compound, space group, functional, result
SrPdGa, Pnma, r2SCAN, formation energy -0.68 eV/atom
CoNiPt2, P4/mmm, r2SCAN, bulk modulus 226 GPa
TiTaPd2, P4/mmm, r2SCAN, resistivity times mean free path along worst axis 11.8 ×10⁻¹⁶ Ω m²
Pd2Ag2Zn, I4/mmm, r2SCAN, nearest neighbours (Pd–Zn) 2.59 Å; nearest neighbours (Pd–Ag) 2.84 Å
M-ErTaO4, -, r2SCAN, formation energy -3.59 eV/atom
Ca3MgIn2, P4/mmm, r2SCAN, interband ε2 (3 eV) 7.2; interband ε2 (5 eV) 3.5
BaAgRhCl6, P312, r²SCAN+rVV10, formation energy -1.48 eV/atom
Ca2Ni6SiP, R-3m, r2SCAN, nearest neighbours (Ni–P) 2.16 Å; nearest neighbours (Ni–Si) 2.27 Å; nearest neighbours (Ca–Ni) 2.94 Å
EuMn7O12, Im-3, r²SCAN+U, formation energy -2.19 eV/atom
Ba2ScZn3Sn4, P-4m2, r2SCAN, wavelength (dip in reflectance) 460 nm; reflectance (dip in reflectance) 48 %
YMgAl4, Immm, r2SCAN, elastic constant (C44) 50.8 GPa; elastic constant (C55) 58.3 GPa; elastic constant (C66) 63.3 GPa
Tl3Sc3HfSe8, R-3m, r²SCAN+rVV10, "band centre from the valence band top (filled shells, Se 4p) -2.90 eV"